Simulation summary

* As1 Cd1 Cs1 O4 (space group No. 9): r2SCAN volumetric mass density 4.64 g/cm^3, E_hull (compound itself excluded from the hull) 22 meV atom⁻¹, atomization energy per atom 3.90 eV/atom
* Al1 K1 O7 P2 (space group No. 14): r2SCAN+rVV10 volumetric mass density 2.96 g/cm^3, E_hull (compound itself excluded from the hull) -45 meV atom⁻¹, atomization energy per atom 5.64 eV/atom [observed: density = 2.927 g/cm³ (monoclinic, calculated from X-ray cell)]
* Sb1 Sn2 Te1 (space group No. 123): PBEsol volumetric mass density 6.88 g/cm^3, density of states at the Fermi level 0.55 per eV per atom
* Cl1 Nb1 S1 (space group No. 160): r2SCAN+rVV10 volumetric mass density 4.58 g/cm^3, atomization energy per atom 5.18 eV/atom
* rubidium tribromide (space group No. 166): r2SCAN+rVV10 volumetric mass density 4.05 g/cm^3, E_hull (compound itself excluded from the hull) 31 meV atom⁻¹, atomization energy per atom 2.35 eV/atom
* Cl2 N1 Nb2 (space group No. 166): rev-vdW-DF2 volumetric mass density 5.28 g/cm^3, E_hull (compound itself excluded from the hull) 125 meV atom⁻¹, density of states at the Fermi level 0.70 per eV per atom
* HfHCl (space group R-3m): r2SCAN+rVV10 volumetric mass density 8.19 g/cm^3, E_hull (compound itself excluded from the hull) 91 meV atom⁻¹, atomization energy per atom 4.58 eV/atom, density of states at the Fermi level 0.25 per eV per atom
* Al1 Li1 Pd2 (space group No. 225): r2SCAN volumetric mass density 7.66 g/cm^3, E_hull (compound itself excluded from the hull) -40 meV atom⁻¹, atomization energy per atom 4.15 eV/atom, density of states at the Fermi level 0.42 per eV per atom
* C1 Pb1 Sc3 (space group No. 221): PBEsol volumetric mass density 6.43 g/cm^3, density of states at the Fermi level 0.50 per eV per atom
* Ba2 Li1 Na1 Sb2 (space group No. 59): PBE volumetric mass density 4.47 g/cm^3, E_hull (compound itself excluded from the hull) 28 meV atom⁻¹, atomization energy per atom 2.87 eV/atom
* alpha-titanium nitride iodide (space group No. 59): r2SCAN volumetric mass density 4.82 g/cm^3, atomization energy per atom 4.93 eV/atom
* Ba2 O6 Sb1 Tb1 (space group No. 225): r2SCAN volumetric mass density 7.15 g/cm^3, E_hull (compound itself excluded from the hull) -106 meV atom⁻¹
* K1 Na1 O5 Ti2 (space group No. 8): r2SCAN volumetric mass density 2.96 g/cm^3, E_hull (compound itself excluded from the hull) 39 meV atom⁻¹, atomization energy per atom 5.71 eV/atom
* C6 Cs2 N6 Os1 Zn1 (space group No. 225): r2SCAN+rVV10 volumetric mass density 3.81 g/cm^3, E_hull (compound itself excluded from the hull) -22 meV atom⁻¹, atomization energy per atom 5.69 eV/atom
* Ac1 Li1 Sb2 Se1 (space group No. 8): r2SCAN+rVV10 volumetric mass density 6.85 g/cm^3, E_hull (compound itself excluded from the hull) 36 meV atom⁻¹, atomization energy per atom 3.99 eV/atom, density of states at the Fermi level 0.20 per eV per atom
* Fr1 O12 Te2 V3 (space group No. 173): r2SCAN volumetric mass density 5.19 g/cm^3, E_hull (compound itself excluded from the hull) 6 meV atom⁻¹
* shandite-type Co3In2S2: r2SCAN volumetric mass density 7.03 g/cm^3, E_hull (compound itself excluded from the hull) 74 meV atom⁻¹, atomization energy per atom 3.88 eV/atom, density of states at the Fermi level 0.07 per eV per atom
* Nb5 Te4 (space group No. 87): r2SCAN volumetric mass density 8.11 g/cm^3, E_hull (compound itself excluded from the hull) 17 meV atom⁻¹, atomization energy per atom 5.03 eV/atom, density of states at the Fermi level 0.57 per eV per atom
* Ba2 Na1 O1 (space group No. 67): r2SCAN volumetric mass density 2.87 g/cm^3, E_hull (compound itself excluded from the hull) -34 meV atom⁻¹, atomization energy per atom 3.42 eV/atom, density of states at the Fermi level 0.50 per eV per atom
* Br6 Se1 Sn4 (space group No. 8): r2SCAN+rVV10 volumetric mass density 5.15 g/cm^3, E_hull (compound itself excluded from the hull) 34 meV atom⁻¹, atomization energy per atom 3.05 eV/atom
* Zr3OsGa5 (space group P-62m): PBEsol volumetric mass density 8.75 g/cm^3, density of states at the Fermi level 0.27 per eV per atom
* Ba4 Cd1 Sn6 (space group No. 187): r2SCAN+rVV10 volumetric mass density 5.73 g/cm^3, E_hull (compound itself excluded from the hull) 40 meV atom⁻¹, atomization energy per atom 3.52 eV/atom, density of states at the Fermi level 0.39 per eV per atom
* löllingite (iron diarsenide): r2SCAN volumetric mass density 7.59 g/cm^3, E_hull (compound itself excluded from the hull) -43 meV atom⁻¹, atomization energy per atom 3.60 eV/atom [observed: density = 7.4 g/cm³ (loellingite)]
* Hg1 Li2 Se2 (space group No. 12): r2SCAN+rVV10 volumetric mass density 5.58 g/cm^3, E_hull (compound itself excluded from the hull) 39 meV atom⁻¹, atomization energy per atom 2.79 eV/atom
* LiIr (space group P63/mmc): r2SCAN volumetric mass density 12.47 g/cm^3, E_hull (compound itself excluded from the hull) 23 meV atom⁻¹, atomization energy per atom 4.61 eV/atom, density of states at the Fermi level 0.54 per eV per atom
* Bi1 C2 Li1 O6 (space group No. 148): r2SCAN volumetric mass density 5.09 g/cm^3, E_hull (compound itself excluded from the hull) 0 meV atom⁻¹, atomization energy per atom 5.22 eV/atom
* B1 Be1 Re2 (space group No. 63): r2SCAN volumetric mass density 15.18 g/cm^3, atomization energy per atom 6.45 eV/atom, density of states at the Fermi level 0.37 per eV per atom
* Be1 Ga2 Re1 (space group No. 139): r2SCAN volumetric mass density 10.66 g/cm^3, E_hull (compound itself excluded from the hull) 274 meV atom⁻¹, atomization energy per atom 4.22 eV/atom, density of states at the Fermi level 0.24 per eV per atom
* hafnium dodecaboride (space group No. 225): PBEsol volumetric mass density 5.16 g/cm^3, density of states at the Fermi level 0.10 per eV per atom
* In1 Mg2 (space group No. 189): r2SCAN volumetric mass density 4.00 g/cm^3, E_hull (compound itself excluded from the hull) -7 meV atom⁻¹, atomization energy per atom 2.07 eV/atom, density of states at the Fermi level 0.32 per eV per atom
* ThSi2-type barium digermanide (space group No. 141): r2SCAN+rVV10 volumetric mass density 5.65 g/cm^3, E_hull (compound itself excluded from the hull) 35 meV atom⁻¹, atomization energy per atom 4.06 eV/atom, density of states at the Fermi level 0.36 per eV per atom [observed: density = 5.6 g/cm³ (alpha-ThSi2 type, high-pressure phase, measured density)]
* Li1 Sb1 Sn1 (space group No. 216): r2SCAN volumetric mass density 5.68 g/cm^3, E_hull (compound itself excluded from the hull) 131 meV atom⁻¹, atomization energy per atom 2.67 eV/atom, density of states at the Fermi level 0.08 per eV per atom